| compound | system | functional | remark | ΔE$_B$(O 1s, initial state) with respect to the pristine-film O average [eV] | initial-state O 1s core-level shift (CLS) from the same atom's binding energy in the pristine structure [eV] |
|---|---|---|---|---|---|
| a-InGaZnO$_4$ at a low density of 5.53 g/cm³ | O atom (bonded to 2 In, 1 Ga and 1 Zn; 3.28 Å from the defect) at an O vacancy (charge 0; the missing O was bonded to 2 In and 2 Ga; nearest metals Ga at 1.7 Å, In at 1.8 Å, In at 2.4 Å, Ga at 2.5 Å and In at 3.3 Å) | r2SCAN | not checked against measurements; a learned potential made the glass; with the core hole its sign may differ | 0.02 | -0.12 |